DFT results

| Crystal | Functional | Remark | log10 of the first-order rate coefficient at the high-pressure limit, in s⁻¹, at 200 °C | log10 of the first-order rate coefficient at the high-pressure limit, in s⁻¹, at 300 °C | log10 of the first-order rate coefficient at the high-pressure limit, in s⁻¹, at 400 °C |
|---|---|---|---|---|---|
| the gas-phase reaction GeH3(vinyl) → GeH2 + C2H4 | transition-state theory on r²SCAN-D4//PBE0-D3(BJ) | not checked against measurements | -10.2 | -6.0 | -3.1 |